Computed values

| Crystal | Case | Method | Quadrupole coupling eQVzz/h of ²⁵Mg [MHz] | Field-gradient asymmetry η | Net spin on the atom (in its Voronoi cell) [electrons] | Net p spin on the atom (in its PAW sphere) [electrons] | Net d spin on the atom (in its PAW sphere) [electrons] |
|---|---|---|---|---|---|---|---|
| MgO (magnesium oxide) | H–Ti defect pair (H(i)–Ti(Mg)), charge -1, spin 1, about C3v symmetry, nucleus: Mg with 1 H at 1.79 Å and 6 O at 2.12 to 2.24 Å, 2.84 Å from the atom with the most spin, mean of 3 alike | HSE06 | -5.74 | 0.12 | 0.011 | 0.001 | 0.001 |